Computed values

compound	method	remark	result
hydroxylated monoclinic HfO2(-111), with 2.3 terminal OH and 2.3 bridging OH per nm²	r2SCAN+rVV10	a thin slab's edges, which may be those of its other face	energy of the top of the valence band relative to the vacuum level -7.00 eV; CBM vs. vacuum -2.17 eV
hydroxylated rutile SnO2(110), with 4.7 terminal OH and 4.7 bridging OH per nm²	r2SCAN+rVV10	a thin slab's edges, which may be those of its other face	energy of the top of the valence band relative to the vacuum level -7.49 eV; CBM vs. vacuum -5.21 eV
free-standing monolayer WSe2 (2H) under 4% biaxial tension	r2SCAN+rVV10	such values missed their lab check	E_V relative to E_vac -5.40 eV